1. NdReOsB2 [F222]: DFT-r2SCAN density 11.80 g/cm³, energy above competing phases 94 meV/atom, states at Fermi level 0.47 per eV per atom
2. La2Ga2I [P63/mmc]: r²SCAN+rVV10 density 6.47 g/cm³, energy above competing phases -48 meV/atom, cohesive energy 4.30 eV/atom, states at Fermi level 0.38 per eV per atom
3. SrHI [P4/nmm]: r²SCAN+rVV10 density 4.61 g/cm³, energy above competing phases -45 meV/atom, cohesive energy 3.30 eV/atom; vs lab value: density = 4.43 g/cm³ (PbClF type, 298 K)
4. Li₂BeSiS₄ [Pmn2₁]: DFT-r2SCAN density 2.09 g/cm³, energy above competing phases 27 meV/atom, cohesive energy 4.13 eV/atom
5. KF₅ [Imm2]: r²SCAN+rVV10 density 2.48 g/cm³, energy above competing phases 56 meV/atom, cohesive energy 1.94 eV/atom
6. CuPSe₃ [P3̄1m]: DFT-PBEsol density 5.17 g/cm³, states at Fermi level 0.73 per eV per atom
7. Ba(N₃)I [P4/nmm]: DFT-r2SCAN density 4.19 g/cm³, energy above competing phases 34 meV/atom, cohesive energy 4.33 eV/atom
8. Zr₅CuPb₃ [P6₃/mcm]: DFT-r2SCAN density 9.64 g/cm³, energy above competing phases -43 meV/atom, cohesive energy 4.93 eV/atom, states at Fermi level 0.68 per eV per atom